Formula	Symmetry	Theory	Remark	m_e* [m0]	experiment
CsRbGeBr2Cl2	I4mm	HLE17	-	0.27	-
monoclinic Na₂YSbO₄	P2/m	r2SCAN	-	0.47	-
PbCd3Se2S2	C2	LDA	-	0.48	-
monoclinic Be₂Si₂N₃Sb	C2	PBEsol	-	0.64	-
orthorhombic Ga₂S₂BrI	Pmm2	rVV10	doubtful	0.96	-
rhombohedral KAlSbH	R3m	r2SCAN	-	0.39	-
tetragonal BiAg₂GaS₄	I4̄	LDA	doubtful	0.46	-
monoclinic Li₄AgAu₃O₄	C2/m	PBEsol	-	0.48	-
Mg4ZnO5	I4/m	PBEsol	-	0.32	-
tetragonal cadmium orthogermanate	I4̄2m	r2SCAN	-	0.28	Cd2GeO4 (amorphous): electron mass 0.33 m_e
hexagonal MgCoMn₃O₈	P6₃mc	PBEsol+SOC	not the ground state; doubtful: the gap is so narrow that the bands may be inverted	3.15	-
rhombohedral Cd₆ZnTe₇	R3m	r2SCAN+rVV10	-	0.10	-
rhombohedral InGaY₂N₄	R3m	r2SCAN	-	0.16	-
CsRbNa2S2	P4mm	WC	-	0.27	-
rhombohedral NaSc₂NbO₆	R3	EV93	-	2.78	-
Hf2SnGeO8	Cmmm	MGGAC	-	0.39	-